Relaxed structures from a DFT study of these cases:
- tricarbonyl(trimethylenemethane)ruthenium adsorbed on a full inhibitor layer of 1-octanethiol (bound by OctSH → C8H17S* + ½ H2; 5.7 per nm²) on bare Ru(0001)
- the reaction Ru(tmm)(CO)3 → Ru(tmm)(CO)2* + CO* (Ru(tmm)(CO)3 = tricarbonyl(trimethylenemethane)ruthenium) at a full inhibitor layer of 1-octanethiol (bound by OctSH → C8H17S* + ½ H2; 5.7 per nm²) on bare Ru(0001)
- the reaction [C8H17S]* + Ru(tmm)(CO)3 → [C8H17S]Ru(tmm)(CO)2* + CO (Ru(tmm)(CO)3 = tricarbonyl(trimethylenemethane)ruthenium) at a full inhibitor layer of 1-octanethiol (bound by OctSH → C8H17S* + ½ H2; 5.7 per nm²) on bare Ru(0001)
- the reaction Ru(tmm)(CO)3 → C7H5O3Ru* + H* (by C-H scission; Ru(tmm)(CO)3 = tricarbonyl(trimethylenemethane)ruthenium) at a full inhibitor layer of 1-octanethiol (bound by OctSH → C8H17S* + ½ H2; 5.7 per nm²) on bare Ru(0001)
- tricarbonyl(trimethylenemethane)ruthenium adsorbed on a full inhibitor layer of 1-octanethiol (bound by OctSH → C8H17S* + ½ H2; 5.7 per nm²), less one molecule per cell, on bare Ru(0001)
- the reaction Ru(tmm)(CO)3 → Ru(tmm)(CO)2* + CO* (Ru(tmm)(CO)3 = tricarbonyl(trimethylenemethane)ruthenium) at a full inhibitor layer of 1-octanethiol (bound by OctSH → C8H17S* + ½ H2; 5.7 per nm²), less one molecule per cell, on bare Ru(0001)
- the reaction [C8H17S]* + Ru(tmm)(CO)3 → [C8H17S]Ru(tmm)(CO)2* + CO (Ru(tmm)(CO)3 = tricarbonyl(trimethylenemethane)ruthenium) at a full inhibitor layer of 1-octanethiol (bound by OctSH → C8H17S* + ½ H2; 5.7 per nm²), less one molecule per cell, on bare Ru(0001)
- the reaction Ru(tmm)(CO)3 → C7H5O3Ru* + H* (by C-H scission; Ru(tmm)(CO)3 = tricarbonyl(trimethylenemethane)ruthenium) at a full inhibitor layer of 1-octanethiol (bound by OctSH → C8H17S* + ½ H2; 5.7 per nm²), less one molecule per cell, on bare Ru(0001)

They can include metastable forms and reference structures, such as a clean host or a free molecule. Learned potentials proposed many of the starting structures, and made any amorphous part.

A slab (C71H142O3Ru101S8), relaxed in r2SCAN+rVV10 with the first 50 atoms held:
325
Lattice="13.485 0 0 -6.7425 11.6784 0 0 0 35" pbc="T T F"
Ru 0 1.557 6
Ru 2.697 1.557 6
Ru 5.394 1.557 6
Ru 8.091 1.557 6
Ru 10.788 1.557 6
Ru -1.349 3.893 6
Ru 1.348 3.893 6
Ru 4.045 3.893 6
Ru 6.742 3.893 6
Ru 9.439 3.893 6
Ru -2.697 6.229 6
Ru 0 6.229 6
Ru 2.697 6.229 6
Ru 5.394 6.229 6
Ru 8.091 6.229 6
Ru -4.046 8.564 6
Ru -1.349 8.564 6
Ru 1.348 8.564 6
Ru 4.045 8.564 6
Ru 6.742 8.564 6
Ru -5.394 10.9 6
Ru -2.697 10.9 6
Ru 0 10.9 6
Ru 2.697 10.9 6
Ru 5.394 10.9 6
Ru 1.348 0.779 8.126
Ru 4.045 0.779 8.126
Ru 6.742 0.779 8.126
Ru 9.439 0.779 8.126
Ru 12.136 0.779 8.126
Ru 0 3.114 8.126
Ru 2.697 3.114 8.126
Ru 5.394 3.114 8.126
Ru 8.091 3.114 8.126
Ru 10.788 3.114 8.126
Ru -1.349 5.45 8.126
Ru 1.348 5.45 8.126
Ru 4.045 5.45 8.126
Ru 6.742 5.45 8.126
Ru 9.439 5.45 8.126
Ru -2.697 7.786 8.126
Ru 0 7.786 8.126
Ru 2.697 7.786 8.126
Ru 5.394 7.786 8.126
Ru 8.091 7.786 8.126
Ru -4.046 10.121 8.126
Ru -1.349 10.121 8.126
Ru 1.348 10.121 8.126
Ru 4.045 10.121 8.126
Ru 6.742 10.121 8.126
Ru -0.004 1.545 10.243
Ru 5.39 1.546 10.248
Ru 2.701 1.557 10.229
Ru 8.092 1.557 10.239
Ru 4.047 3.897 10.232
Ru 6.76 3.896 10.247
Ru -0.002 6.203 10.243
Ru 2.693 6.224 10.22
Ru 5.397 6.233 10.248
Ru 1.347 8.547 10.241
Ru -4.048 8.575 10.232
Ru 4.04 8.566 10.233
Ru -5.39 10.897 10.238
Ru -2.698 10.922 10.235
Ru -0.001 10.903 10.224
Ru 5.398 10.888 10.245
Ru 10.793 1.554 10.263
Ru -1.354 3.924 10.286
Ru 1.346 3.897 10.257
Ru 9.45 3.897 10.252
Ru -2.685 6.211 10.26
Ru 8.095 6.233 10.251
Ru -1.355 8.543 10.263
Ru 6.747 8.566 10.265
Ru 2.709 10.902 10.263
Ru 1.373 0.785 12.296
Ru 6.757 0.794 12.279
Ru 9.437 0.761 12.326
Ru 12.148 0.778 12.302
Ru 0.01 3.096 12.301
Ru 2.69 3.138 12.306
Ru 5.392 3.114 12.291
Ru 8.102 3.101 12.321
Ru 10.814 3.064 12.338
Ru 4.065 5.415 12.295
Ru 9.458 5.435 12.304
Ru 1.376 5.453 12.306
Ru 6.741 5.458 12.317
Ru -2.708 7.787 12.294
Ru -0.012 7.83 12.315
Ru 2.726 7.781 12.298
Ru 5.399 7.786 12.303
Ru -4.057 10.09 12.335
Ru -1.299 10.109 12.332
Ru 1.355 10.102 12.284
Ru 4.049 10.138 12.324
Ru 6.761 10.147 12.311
Ru 4.052 0.796 12.37
Ru 8.062 7.77 12.36
Ru -1.344 5.432 12.651
H -2.646 10.841 13.305
C -4.306 8.767 13.848
S 7.976 1.54 14.091
S 2.604 1.656 14.056
S 5.395 4.687 14.072
S 3.962 8.614 14.07
S -0.099 9.345 14.147
S 12.002 2.107 14.195
S -3.024 5.701 14.338
S 0.329 5.882 14.266
H -3.483 8.2 14.331
H -5.971 10.874 14.451
C 7.892 8.696 14.564
C 7.164 9.92 14.852
H 9.944 3.489 15.195
H 6.128 9.849 15.156
H 11.156 0.147 15.322
H 6.346 0.386 15.424
H 1.186 3.942 15.406
H 8.032 6.684 15.403
H -0.904 7.595 15.547
C 7.493 7.622 15.455
C 6.944 1.278 15.62
H 6.278 2.145 15.631
C 9.834 4.495 15.593
H 8.761 4.713 15.619
H 4.762 6.351 15.624
H 6.427 7.538 15.625
H -1.944 9.028 15.614
H 2.372 9.497 15.58
C 11.281 1.178 15.656
H 0.949 1.995 15.696
C 0.486 4.722 15.696
H 3.713 4.93 15.73
C 4.753 5.261 15.699
C -0.915 8.681 15.671
C 3.123 8.716 15.721
C 1.929 1.521 15.762
H 10.29 1.609 15.794
H -0.5 4.278 15.836
H 2.605 7.758 15.821
H 1.759 0.452 15.895
H 6.628 4.749 16.632
Ru -5.023 9.225 16.596
C -3.558 10.456 16.598
H 3.826 1.783 16.744
O -2.61 11.111 16.689
H 8.37 0.241 16.849
H 4.499 9.975 16.807
H 12.936 0.573 16.902
C 7.772 1.161 16.88
C 12.124 1.307 16.916
H 8.483 1.992 16.924
C 2.782 2.074 16.889
H -0.883 2.293 16.944
H 2.754 3.17 16.897
C 5.56 4.746 16.875
C 0.944 5.495 16.927
H 2.023 5.682 16.865
H 0.469 6.481 16.938
C 4.025 8.992 16.908
C -0.231 9.111 16.95
C 10.48 4.704 16.955
H -2.583 5.717 17.008
H 4.839 8.261 16.951
H 0.786 8.712 16.97
H -0.145 10.202 16.986
H 5.284 3.704 17.062
H -2.161 4.017 17.068
C -4.261 8.097 17.89
C 7.348 9.825 17.975
H 2.203 0.421 18.114
H 6.126 0.415 18.069
C 6.902 1.186 18.135
H 9.031 3.551 18.082
C 9.53 4.526 18.135
H 8.733 5.276 18.072
C 5.316 5.578 18.134
H 5.885 6.514 18.065
H -1.089 7.521 18.132
H -2.014 9.002 18.134
H 10.814 0.158 18.201
C 11.288 1.147 18.185
C 2.271 1.505 18.214
H 10.467 1.871 18.156
H 6.372 2.145 18.176
H 0.954 3.739 18.178
C 0.614 4.777 18.23
H 4.257 5.867 18.186
C -0.996 8.615 18.172
C 3.222 8.93 18.209
H 2.448 9.707 18.193
H -0.475 4.734 18.344
H 2.687 7.971 18.25
H 1.243 1.837 18.392
O -3.97 7.487 18.826
O 6.881 10.237 18.949
H 4.176 1.612 19.207
H 8.188 0.024 19.42
C 7.698 1.007 19.422
C 3.127 1.843 19.426
H -0.921 2.345 19.435
H 6.724 4.488 19.351
C 5.683 4.832 19.409
H 2.312 5.414 19.397
H -2.622 5.573 19.449
H 4.572 10.055 19.448
H 12.913 0.631 19.498
C 12.094 1.352 19.462
H 8.51 1.744 19.454
H 5.068 3.927 19.472
C 10.267 4.654 19.461
C 1.215 5.434 19.464
H 0.932 6.494 19.491
H 4.868 8.337 19.462
H 0.682 8.743 19.525
C -0.376 9.025 19.499
C 4.068 9.086 19.465
H 3.08 2.923 19.616
H 10.982 3.829 19.553
H -0.399 10.119 19.582
H -3.987 10.864 19.635
H 6.006 0.443 20.628
H 8.64 5.49 20.591
H 4.496 6.132 20.647
H -2.169 8.598 20.614
C -3.736 11.262 20.624
H 10.716 0.275 20.722
C 2.689 1.08 20.678
C 6.84 1.155 20.671
C 11.261 1.228 20.731
H 10.491 2.008 20.746
H 6.38 2.151 20.675
H 1.042 3.693 20.717
H 8.778 3.744 20.73
C 9.365 4.672 20.686
C 5.487 5.657 20.673
H 6.214 6.48 20.694
H -0.976 7.318 20.664
C -1.092 8.411 20.696
H -2.653 11.12 20.74
H 1.607 1.212 20.816
H -0.327 4.786 20.811
C 0.77 4.757 20.752
H 2.742 8 20.775
C 3.266 8.966 20.752
H 2.481 9.735 20.766
H -4.228 9.378 21.529
H -5.548 10.526 21.509
H 3.167 1.523 21.559
C -4.469 10.436 21.678
H 4.856 4.03 21.926
C 5.609 4.83 21.945
H 12.842 0.512 22.002
C 7.608 0.95 21.968
C 12.099 1.321 21.998
H 8.448 1.654 22.012
H -0.809 2.256 21.986
H 10.921 4.057 22.041
H 6.584 4.326 21.961
C 10.151 4.838 21.98
C 1.353 5.385 22.01
H 2.45 5.362 21.958
H -2.793 5.793 21.951
H 1.073 6.446 22.048
H 4.903 8.333 21.996
C -0.582 8.939 22.029
C 4.123 9.103 22.004
H 4.65 10.066 21.983
H 1.316 11.626 21.974
H 0.508 8.824 22.078
H -0.771 10.019 22.084
C -4.136 10.837 23.11
H 5.902 0.42 23.163
C 6.742 1.124 23.209
H 6.295 2.125 23.195
C 9.287 4.785 23.233
C 5.443 5.646 23.219
H 8.518 5.565 23.174
H 4.474 6.16 23.191
H 6.201 6.438 23.239
H -0.976 7.185 23.204
H -2.303 8.329 23.167
C -1.21 8.256 23.236
H 2.277 0.177 23.331
H 10.683 0.334 23.28
C 11.276 1.256 23.277
H 10.55 2.076 23.28
H 1.207 3.644 23.26
H 8.745 3.831 23.255
H -0.206 4.681 23.308
C 0.892 4.694 23.287
H 2.776 8.039 23.296
C 3.315 8.995 23.291
H 2.544 9.775 23.296
H -3.056 10.795 23.286
H -4.615 10.172 23.832
C 7.515 0.923 24.504
C 12.136 1.326 24.532
H 4.786 4.014 24.486
C 5.543 4.803 24.482
C 10.093 4.95 24.514
C 1.421 5.364 24.548
H -2.874 5.912 24.526
C 4.17 9.108 24.546
H 1.214 11.602 24.545
H 12.86 0.508 24.555
H 8.332 1.645 24.588
H -0.785 2.262 24.565
H 10.851 4.166 24.601
H 6.521 4.319 24.553
H 2.514 5.381 24.554
H 1.075 6.399 24.613
H 4.926 8.32 24.575
C -0.734 8.85 24.555
H 0.355 8.794 24.636
H -1.011 9.905 24.631
H 4.693 10.067 24.577
H 6.875 1.041 25.38
H 11.533 1.266 25.44
H 1.09 4.846 25.45
H 9.459 4.9 25.401
H 5.402 5.405 25.382
H -1.161 8.33 25.414
H 3.567 9.028 25.453

A slab (C64H136Ru100S8), relaxed in r2SCAN+rVV10 with the first 50 atoms held:
308
Lattice="13.485 0 0 -6.7425 11.6784 0 0 0 32.5" pbc="T T F"
Ru 0 1.557 6
Ru 2.697 1.557 6
Ru 5.394 1.557 6
Ru 8.091 1.557 6
Ru 10.788 1.557 6
Ru -1.349 3.893 6
Ru 1.348 3.893 6
Ru 4.045 3.893 6
Ru 6.742 3.893 6
Ru 9.439 3.893 6
Ru -2.697 6.229 6
Ru 0 6.229 6
Ru 2.697 6.229 6
Ru 5.394 6.229 6
Ru 8.091 6.229 6
Ru -4.046 8.564 6
Ru -1.349 8.564 6
Ru 1.348 8.564 6
Ru 4.045 8.564 6
Ru 6.742 8.564 6
Ru -5.394 10.9 6
Ru -2.697 10.9 6
Ru 0 10.9 6
Ru 2.697 10.9 6
Ru 5.394 10.9 6
Ru 1.348 0.779 8.126
Ru 4.045 0.779 8.126
Ru 6.742 0.779 8.126
Ru 9.439 0.779 8.126
Ru 12.136 0.779 8.126
Ru 0 3.114 8.126
Ru 2.697 3.114 8.126
Ru 5.394 3.114 8.126
Ru 8.091 3.114 8.126
Ru 10.788 3.114 8.126
Ru -1.349 5.45 8.126
Ru 1.348 5.45 8.126
Ru 4.045 5.45 8.126
Ru 6.742 5.45 8.126
Ru 9.439 5.45 8.126
Ru -2.697 7.786 8.126
Ru 0 7.786 8.126
Ru 2.697 7.786 8.126
Ru 5.394 7.786 8.126
Ru 8.091 7.786 8.126
Ru -4.046 10.121 8.126
Ru -1.349 10.121 8.126
Ru 1.348 10.121 8.126
Ru 4.045 10.121 8.126
Ru 6.742 10.121 8.126
Ru 0 1.545 10.25
Ru 2.7 1.555 10.235
Ru 5.396 1.55 10.248
Ru 8.092 1.553 10.237
Ru 6.755 3.898 10.248
Ru 9.444 3.892 10.231
Ru -2.689 6.218 10.234
Ru 2.699 6.226 10.227
Ru 8.097 6.231 10.222
Ru 1.353 8.551 10.247
Ru 4.045 8.567 10.234
Ru -5.4 10.892 10.248
Ru -2.708 10.905 10.233
Ru -0.014 10.899 10.232
Ru 5.402 10.885 10.227
Ru 10.793 1.553 10.258
Ru -1.352 3.926 10.282
Ru 1.356 3.889 10.267
Ru 4.038 3.892 10.253
Ru -0.011 6.21 10.266
Ru 5.396 6.231 10.262
Ru -4.041 8.568 10.257
Ru -1.355 8.551 10.268
Ru 6.752 8.559 10.263
Ru 2.706 10.906 10.266
Ru 1.363 0.747 12.313
Ru 4.069 0.749 12.321
Ru 6.748 0.788 12.289
Ru 9.442 0.766 12.331
Ru 12.144 0.752 12.325
Ru 0 3.109 12.307
Ru 2.697 3.12 12.327
Ru 5.403 3.11 12.292
Ru 8.11 3.112 12.318
Ru 10.817 3.085 12.327
Ru 4.065 5.422 12.319
Ru 9.424 5.437 12.271
Ru 1.375 5.46 12.314
Ru 6.75 5.458 12.327
Ru -2.734 7.82 12.345
Ru 0.006 7.846 12.321
Ru 2.725 7.782 12.303
Ru 5.438 7.795 12.338
Ru 8.075 7.809 12.289
Ru -4.068 10.08 12.292
Ru -1.355 10.122 12.323
Ru 1.352 10.111 12.29
Ru 4.059 10.149 12.321
Ru 6.795 10.132 12.293
Ru -1.305 5.444 12.616
S 2.701 1.476 14.036
S 3.997 8.627 14.033
S 7.984 1.567 14.083
S 12.05 2.21 14.107
S 5.419 4.787 14.109
S -3 6.255 14.086
S -0.154 9.372 14.15
S 0.341 5.797 14.317
H 1.093 3.665 15.261
H 9.32 4.629 15.397
H 6.442 0.441 15.522
H 10.436 1.233 15.55
H 6.302 2.208 15.633
C 9.617 5.655 15.632
H 5.986 6.594 15.55
H -0.987 7.675 15.604
H 2.493 9.54 15.599
H -4.365 11.437 15.631
C 2.274 0.845 15.714
C 7.004 1.37 15.651
C 11.223 1.965 15.742
C 0.566 4.535 15.655
C 5.329 5.734 15.697
H 8.713 6.271 15.669
C -0.957 8.762 15.71
C 3.279 8.789 15.721
H -1.977 9.156 15.684
H 1.215 1.083 15.838
H 4.301 6.091 15.774
H -0.443 4.231 15.943
H 2.801 7.825 15.922
H 10.751 2.925 15.973
H 12.597 0.563 16.626
H 2.367 5.225 16.616
H 4.687 10.153 16.603
H 4.171 1.194 16.669
C 3.112 1.419 16.837
H 3.019 2.512 16.845
H 6.731 4.498 16.763
H -2.134 5.165 16.802
C 1.289 5.2 16.819
H 5.109 8.458 16.803
C 4.269 9.161 16.806
H 8.526 0.477 16.87
C 7.864 1.352 16.896
C 12.159 1.541 16.856
H 8.516 2.234 16.91
H -0.495 2.25 16.929
C 5.719 4.899 16.898
C -3.049 5.763 16.898
H 0.967 6.249 16.888
H 0.829 8.817 16.892
H 5.045 4.037 16.978
H -2.727 6.799 17.041
C -0.202 9.176 16.955
H -0.147 10.27 17.019
H 9.252 4.298 17.962
H 6.324 0.482 18.13
H 1.35 3.483 18.137
C 9.651 5.308 18.127
H 6.379 6.545 18.121
H -3.974 11.43 18.134
H 10.707 0.662 18.196
C 2.649 0.84 18.172
C 7.023 1.327 18.169
C 11.419 1.497 18.192
H 6.402 2.23 18.207
C 1.012 4.527 18.158
C 5.649 5.727 18.177
H 4.664 6.209 18.24
H -0.808 7.516 18.18
C -0.842 8.613 18.222
C 3.578 9.133 18.167
H 2.79 9.898 18.19
H 1.573 1.022 18.286
H 10.81 2.406 18.289
H -0.076 4.49 18.308
H 8.777 5.96 18.257
H 3.06 8.17 18.276
H -1.906 8.885 18.255
H 12.953 0.499 19.344
H 4.453 1.221 19.285
H -2.19 4.583 19.316
C 1.645 5.248 19.341
H 2.74 5.218 19.252
H 1.364 6.31 19.308
H 5.301 8.571 19.326
H 4.997 10.3 19.299
H 8.446 0.3 19.416
C 7.863 1.231 19.436
C 3.378 1.408 19.383
C 12.333 1.403 19.406
H 8.6 2.044 19.443
H -0.453 2.249 19.396
H 3.259 2.499 19.385
H 6.868 4.427 19.389
C 5.886 4.915 19.441
C -2.994 5.328 19.399
H 0.914 8.887 19.438
C 4.503 9.323 19.36
H 5.147 4.104 19.493
H -2.496 6.301 19.485
C -0.162 9.089 19.498
H -0.261 10.18 19.575
H -3.896 10.476 20.034
H 9.19 4.094 20.601
H 6.291 0.488 20.709
C 2.885 0.844 20.715
C 7.043 1.288 20.717
C 11.559 1.407 20.717
H 6.479 2.228 20.747
H 10.889 2.278 20.733
H 1.503 3.597 20.715
H 0.126 4.682 20.748
C 1.222 4.658 20.68
C 9.691 5.07 20.668
C 5.801 5.756 20.707
H 8.888 5.815 20.743
H 4.839 6.285 20.725
H 6.571 6.539 20.675
H -0.533 7.358 20.722
H 3.228 8.241 20.707
C 3.752 9.207 20.68
H 2.964 9.973 20.717
H 10.902 0.528 20.76
H 1.8 0.997 20.792
C -0.723 8.44 20.757
H -1.816 8.554 20.772
H -2.456 10.905 20.936
C -3.546 11.038 20.905
H 3.335 1.418 21.533
H 2.906 5.345 21.836
H -0.34 0.594 21.929
H -0.41 2.344 21.922
H -2.167 4.348 21.885
C -2.945 5.122 21.932
C 1.81 5.373 21.888
H 1.53 6.435 21.857
H 5.412 8.561 21.888
C 4.628 9.328 21.918
H 5.148 10.294 21.909
H 8.429 0.208 21.962
C 7.888 1.164 21.977
C 12.448 1.443 21.951
H 8.661 1.944 21.976
H 5.175 4.172 22.021
H 6.912 4.408 21.966
C 5.955 4.946 21.985
H -2.413 6.082 21.97
H 0.955 8.923 22.016
C -0.139 9.018 22.038
H -0.344 10.096 22.074
H -5.256 10.518 22.102
H -3.958 9.344 22.16
C -4.165 10.42 22.158
H 1.643 3.71 23.237
H 9.202 3.988 23.176
H 0.254 4.779 23.243
C 1.351 4.767 23.209
C 9.731 4.949 23.21
H 8.951 5.719 23.245
C 5.878 5.796 23.245
H 6.658 6.566 23.206
H 3.305 8.229 23.203
C 3.834 9.19 23.211
H 3.054 9.962 23.234
H 6.299 0.487 23.253
H 11.052 0.507 23.292
C 7.073 1.264 23.26
C 11.665 1.415 23.257
H 6.538 2.22 23.272
H 10.957 2.252 23.267
H 4.924 6.338 23.252
H -0.441 7.29 23.278
H -1.77 8.432 23.31
C -0.675 8.361 23.303
H 2.809 0.405 23.547
C -3.662 11.029 23.461
H -2.571 10.962 23.523
H -4.076 10.51 24.328
C 1.91 5.491 24.426
H 3.003 5.469 24.427
H 1.602 6.539 24.433
H 8.451 0.173 24.532
H -0.206 0.656 24.491
C 7.925 1.132 24.515
C 12.566 1.485 24.482
H -0.339 2.411 24.487
H -2.127 4.254 24.466
C -2.9 5.026 24.468
C 6.021 4.983 24.523
H -2.397 5.994 24.538
H 5.461 8.513 24.472
C 4.697 9.293 24.461
H 5.209 10.257 24.504
H 8.682 1.92 24.559
H 5.242 4.218 24.59
H 6.986 4.471 24.555
H 0.982 8.93 24.582
C -0.111 8.986 24.571
H -0.382 10.043 24.64
H 7.321 1.198 25.422
H 11.992 1.443 25.41
H 9.986 4.895 25.372
H 1.567 5.037 25.358
H 5.946 5.611 25.413
H 4.102 9.191 25.371
H -0.48 8.488 25.47
